Calculated properties

* ZrCrSi2 in Pbam, No. 55: r²SCAN states at the Fermi level 0.43 per eV per atom
* CaPt2In2 in P21/m, No. 11: r²SCAN states at the Fermi level 0.40 per eV per atom
* La5Si2Te2 in Cmce, No. 64: r2SCAN+rVV10 states at the Fermi level 0.51 per eV per atom
* WRh3Pt in P-1, No. 2: r²SCAN states at the Fermi level 0.97 per eV per atom
* VMoP in Pnma, No. 62: r²SCAN states at the Fermi level 0.82 per eV per atom
* CaNiOs2O8 in Cmmm, No. 65: r2SCAN+U states at the Fermi level 0.27 per eV per atom
* Sb2Se in P-3m1, No. 164: r2SCAN+rVV10 states at the Fermi level 0.044 per eV per atom
* Sr3Cu2Ge4 in C2/m, No. 12: r²SCAN states at the Fermi level 0.40 per eV per atom
* Mg5Al2 in C2/m: r²SCAN states at the Fermi level 0.36 per eV per atom
* Y5Se in Cm, No. 8: r²SCAN states at the Fermi level 0.64 per eV per atom
* Mg4Au5In in P4/mmm, No. 123: r²SCAN states at the Fermi level 0.27 per eV per atom
* Cr2NiPt9 in P4/mmm, No. 123: r²SCAN states at the Fermi level 1.24 per eV per atom
* Y2CO in R-3m, No. 166: r²SCAN states at the Fermi level 0.021 per eV per atom
* Ca3Ag2InAl6 in R-3m, No. 166: r²SCAN states at the Fermi level 0.38 per eV per atom
* Ca2ScPt4Ga3 in P-4m2, No. 115: r²SCAN states at the Fermi level 0.40 per eV per atom
* U2PtC2 in I4/mmm: r²SCAN states at the Fermi level 0.63 per eV per atom
* Sc3As2Te in P63/mmc, No. 194: r²SCAN states at the Fermi level 0.30 per eV per atom
* Zr3IrC in Cmcm, No. 63: r²SCAN states at the Fermi level 0.77 per eV per atom
* BaRuZn2Ge in P4/mmm, No. 123: r²SCAN states at the Fermi level 0.28 per eV per atom
* Mg8Ag2Au in C2/m, No. 12: r²SCAN states at the Fermi level 0.31 per eV per atom
* La2YGaO in P4/mmm, No. 123: r²SCAN states at the Fermi level 0.63 per eV per atom
* Ta6RhPt5 in Immm, No. 71: r²SCAN states at the Fermi level 0.53 per eV per atom
* CePa8 in I4/mmm, No. 139: r²SCAN states at the Fermi level 1.68 per eV per atom
* UNTe in P4/nmm, No. 129: r²SCAN states at the Fermi level 0.55 per eV per atom